Simulation summary

PdSe6I2 (space group P-1), sheet, 1 layer by EV93 → ionization potential (IP) 5.3 eV
rhombohedral W6Ag (11-20) (space group R-3), 11.9 Å film by r2SCAN → computed energy gap 0.0 eV